Simulation summary

At the HSE06 ΔSCF on r²SCAN+rVV10 geometries level, a Cl atom (in Cl4Mo; bonded to Mo; one of 4 alike) of the adsorbed product of the step N-H* + MoCl5 → N-MoCl4* + HCl on β-Si3N4(0001) with 6.0 NH2 and 6.0 NH per nm² (coverage 0.67 per nm²) (remark: not checked against measurements; the product may have lower forms) shows a core-level Cl 2p3/2 binding-energy shift (relative to Cl bonded to H in gaseous HCl) of -5.65 eV.

According to RPBE ΔSCF on r²SCAN+rVV10 geometries, a Cl atom (bonded to 3 Co of the surface; one of 2 alike) of reacted Si(nPr)Cl3 (split into C3H7ClSi (on Co) and 2 × Cl (on Co)) on clean Co(0001) surface (at a coverage of 1.19/nm²) (remark: not checked against measurements; other products may be lower) has a core-level Cl 2p3/2 binding-energy shift (relative to Cl bonded to Si in gaseous Si(nPr)Cl3, after adding the adsorbate-free surface's work function) of -2.51 eV.

At the PBEsol ΔSCF on r²SCAN+rVV10 geometries level, a Cl atom (in AlClHO; bonded to Al) of the adsorbed product of the step O-AlCl2* + H2O → O-AlCl(OH)* + HCl (earlier: AlCl3 monomer binds at O-H and loses Cl as HCl) on silanol-terminated SiO2 (α-cristobalite, (101) face) with 4.9 single ≡Si–OH sites per nm² (at a coverage of 0.61/nm²) (remark: not checked against measurements; the product may have lower forms) shows a core-level Cl 2p3/2 binding-energy shift (relative to Cl bonded to Al in gaseous AlCl3) of -1.29 eV.

According to r²SCAN ΔSCF on r²SCAN+rVV10 geometries, a Cl atom (bonded to Al of the surface) of reacted SnCl4 (split into Cl3Sn (on Al and O) and Cl (on Al)) on bare α-Al2O3(0001) (coverage 0.73 per nm²) (remark: not checked against measurements; other products may be lower) has a core-level Cl 2p3/2 binding-energy shift (relative to Cl bonded to Sn in gaseous SnCl4) of -3.29 eV, an initial-state part of the Cl 2p3/2 shift (relative to Cl bonded to Sn in gaseous SnCl4) of -2.97 eV and a final-state (screening) part of the Cl 2p3/2 shift (relative to Cl bonded to Sn in gaseous SnCl4) of -0.32 eV.